Within HSE06, Li on Mg's site next to a vacancy of Mg in MgO in Fm-3m (charge 0, spin 1/2, about C2v symmetry, nucleus: Li with 6 O at 1.90 to 2.23 Å, part of the defect, 2.07 Å from the atom with the most spin) is found to have a smallest-magnitude principal component of the ⁷Li HFC tensor of -1.78 MHz, an intermediate-magnitude principal value of the ⁷Li hyperfine tensor of -8.47 MHz and an A(⁷Li) principal value (largest in magnitude) of -10.9 MHz.
Within r2SCAN, Sn diffusion by exchange with a vacancy in Ni2Al3 in P-3m1 (from substitutional Sn on the Ni sublattice plus an Ni vacancy, the most stable pair having Sn on an Al site) (remark: not checked against measurements; an upper bound; activation energies built on it missed their lab check) is found to have a migration energy in the (001) plane of 2.73 eV, an upper bound on the barrier to 3D long-range migration, E_m of 3.08 eV and a highest saddle-point energy for solute jumps, relative to the most stable solute–vacancy pair of 2.04 eV.
Within r²SCAN-D4//ωB97X-D3(BJ), the gas-phase protolysis Rh(EtCp)(chd) + HCOOH → Rh(HCOO)(chd) + EtCpH (EtCpH: 1-ethylcyclopentadiene, chd: 1,3-cyclohexadiene) (remark: the same calculation in ωB97M-V missed its lab check on transition metals' reaction enthalpies) is found to have a 298 K reaction enthalpy of 88.0 kJ/mol.
Within r²SCAN+rVV10, an otherwise bare anatase TiO2(001) slab carrying 0.8 adsorbed HCl per nm² (1.28 nm² supercell) (remark: a rebuilt layer, which a real surface needn't reach; from a provisional projection; the starting surface has a lower form) is found to have an ICOHP_avg,before of retained Ti–O back bonds for surface Ti that ends up bonded to 1 added Cl of -5.12 eV and a final-state average ICOHP of the unbroken back bonds to O of surface Ti atoms having 1 added Cl neighbours of -4.88 eV.